Computed values

crystal	space group	theory	calculated VBM–CBM gap [eV]
triclinic thallium antimony sulfide	P-1	DFT-HSE06	1.86